{"formula": "ZrFe₃Si₂", "sg": "No. 12", "xc": "DFT (r2SCAN)", "largest site-resolved magnetic moment [Bohr magnetons]": 2.57, "saturation magnetic polarisation J_s [T]": 0.00, "absolute DOS spin polarization at E_F [%]": 0.00, "magnetic energy difference ΔE = E_other − E_FM (lowest-energy other order) [meV per magnetic atom]": -47}
{"formula": "Mn12Ge5", "sg": "I4/m", "xc": "DFT (r2SCAN)", "average volume per atom [A^3/atom]": 14.0}
{"formula": "Mg6SiO8", "sg": "Fm-3m", "xc": "r2SCAN+U, scaled to measurement", "photoluminescence (PL) emission energy of divalent manganese from r2SCAN with a Hubbard U correction [eV]": 1.63}
{"formula": "delta-lithium metaaluminate", "xc": "G0W0 with the Bethe-Salpeter equation (from r2SCAN)", "G0W0-BSE energy of the first direct exciton [eV]": 9.41, "calculated electron–hole binding energy counted in the optical gap E_opt [eV]": 0.56}
{"formula": "GdWO4Br", "sg": "P-1", "xc": "r2SCAN+U", "rigidity modulus [GPa]": 20, "tensile modulus [GPa]": 53}
{"formula": "ThCo₂Ni₃", "sg": "No. 65", "xc": "DFT (r2SCAN)", "largest site-resolved magnetic moment [Bohr magnetons]": 1.69, "saturation magnetic polarisation J_s [T]": 0.48, "absolute DOS spin polarization at E_F [%]": 59, "magnetic energy difference ΔE = E_other − E_FM (lowest-energy other order) [meV per magnetic atom]": 17}
{"formula": "InAlO₃", "sg": "No. 194", "case": "Sn_In center", "xc": "a hydrogen-like model (on r2SCAN's band mass)", "remark": "a hydrogen-like estimate", "donor level below the CBM [eV]": 0.04, "deepest defect level measured from the nearest band edge [eV]": 0.04}
{"formula": "(210) Ta₅As₄ surface", "sg": "No. 87", "xc": "DFT (r2SCAN)", "work function φ [eV]": 3.88}
{"formula": "(102) Ca₅Au₃ surface", "sg": "No. 140", "xc": "DFT (r2SCAN)", "work function φ [eV]": 2.90}
{"formula": "Ce2Co12Si7", "sg": "P-6", "xc": "DFT (r2SCAN)", "mass per unit volume [g/cm³]": 7.45, "energy above the lowest-energy combination of other phases [meV per atom]": 31, "crystal binding energy relative to isolated atoms [eV/atom]": 5.08, "DOS(E_F) [per eV per atom]": 0.54}
{"formula": "(11-20) La₅Sn₃C surface", "sg": "No. 193", "xc": "DFT (r2SCAN)", "surface energy σ [J/m2]": 0.87}
{"formula": "K₂CaWO₂(PO₄)₂", "sg": "No. 5", "xc": "DFT (r2SCAN)", "formation energy [eV/atom]": -2.63}
{"formula": "CoNi₇Si₈", "sg": "No. 2", "case": "Sᵢ center", "xc": "DFT (r2SCAN)", "remark": "with one Si atom pushed out of its site, with the framework broken", "E_b of one added S atom [eV]": -3.07}
{"formula": "AuCu3-type PrSn₃", "xc": "r2SCAN+rVV10", "remark": "4f levels left out", "calculated band gap [eV]": 0.00}
{"formula": "Cu₈PdAl₁₅O₃₂", "sg": "No. 12", "xc": "r2SCAN+U", "remark": "the magnetic order is undecided", "largest site-resolved magnetic moment [Bohr magnetons]": 0.70, "saturation magnetic polarisation J_s [T]": 0.15, "absolute DOS spin polarization at E_F [%]": 100, "magnetic energy difference ΔE = E_other − E_FM (lowest-energy other order) [meV per magnetic atom]": 3}
{"formula": "TaV₂C", "sg": "No. 20", "xc": "DFT (r2SCAN)", "rigidity modulus [GPa]": 110, "tensile modulus [GPa]": 286}
{"formula": "La₅Sb₃", "sg": "No. 193", "xc": "DFT (r2SCAN)", "remark": "the magnetic order is undecided", "largest site-resolved magnetic moment [Bohr magnetons]": 0.30, "saturation magnetic polarisation J_s [T]": 0.08, "absolute DOS spin polarization at E_F [%]": 16, "magnetic energy difference ΔE = E_other − E_FM (lowest-energy other order) [meV per magnetic atom]": 2}
{"formula": "Ca₂BiScO₆", "sg": "No. 14", "xc": "QSGW with the vertex", "vertex-corrected QSGW band gap [eV]": 5.31, "minimum vertical gap E_g,dir at the vertex-corrected QSGW level [eV]": 5.48}
{"formula": "(001) BaAg₂SiTe₄ surface", "sg": "No. 23", "xc": "DFT (r2SCAN)", "remark": "perhaps lowered by a distortion", "surface energy σ [J/m2]": 0.27}
{"formula": "(110) ZnBeS₂ surface", "sg": "No. 122", "xc": "DFT (r2SCAN)", "surface energy σ [J/m2]": 0.61}
{"formula": "ZnTa2O6", "sg": "Pbcn", "case": "interstitial Na", "xc": "r2SCAN, against HSE06's band edges", "donor level below the CBM [eV]": 0.29, "deepest defect level measured from the nearest band edge [eV]": 0.29}
{"formula": "SrMg8Ga4", "sg": "I4/mmm", "case": "interstitial P", "xc": "DFT (r2SCAN)", "relaxation volume of one P interstitial [Å3]": 23.6, "net spin moment change of the simulation cell after inserting one phosphorus atom [Bohr magnetons]": 0.00}
{"formula": "larnite (calcium orthosilicate)", "xc": "r2SCAN+U ΔSCF", "Stokes shift ΔS of Eu²⁺ [eV]": 0.92}
{"formula": "(110) clinopyroxene zinc metasilicate surface", "sg": "No. 15", "xc": "r2SCAN+rVV10", "surface energy σ [J/m2]": 1.13}
{"formula": "Ga₄GeSb₂Se", "sg": "No. 121", "xc": "HSE06+D3", "calculated band gap [eV]": 0.80}
{"formula": "gallium germanium telluride (GaGeTe)", "sg": "No. 166", "xc": "r2SCAN+D4", "exfoliation energy per unit area [meV/Å²]": 14.0}
{"formula": "magnesium iodate (Mg(IO₃)₂)", "sg": "No. 143", "case": "scheme: MBD-FI, parts: layers", "xc": "HSE06+MBD-FI (on r2SCAN+rVV10's structures)", "exfoliation energy at the HSE06+MBD-FI level [meV/Å²]": 59.3}
{"formula": "Ti₅Ge₃", "sg": "No. 193", "xc": "DFT (r2SCAN)", "lowest formation energy of an A_B + B_A antisite defect pair [eV]": 4.16}
{"formula": "ScVGe", "sg": "No. 139", "xc": "r2SCAN+rVV10", "net magnetization [Bohr magnetons per atom]": 0.00}
{"formula": "(111) Mn₃ZnN antiperovskite surface", "xc": "DFT (r2SCAN)", "work function φ [eV]": 4.61}
{"formula": "(010) MgGa₂SiN₄ surface", "sg": "No. 31", "case": "atoms: as cut, against: InP", "xc": "r2SCAN+rVV10", "ionisation potential from a semi-local functional [eV]": 6.06, "electron affinity (semilocal DFT) [eV]": 2.64, "ΔE_c relative to InP without a hybrid functional [eV]": 1.68, "hole barrier ΔE_v from InP with a semi-local functional [eV]": 0.68, "minimum band offset relative to InP (semilocal DFT) [eV]": 0.68}
{"formula": "Nd₂CoGe₂", "sg": "No. 12", "xc": "DFT (r2SCAN)", "remark": "4f moments left out", "largest site-resolved magnetic moment [Bohr magnetons]": 1.49, "saturation magnetic polarisation J_s [T]": 0.08, "absolute DOS spin polarization at E_F [%]": 9, "magnetic energy difference ΔE = E_other − E_FM (lowest-energy other order) [meV per magnetic atom]": -22}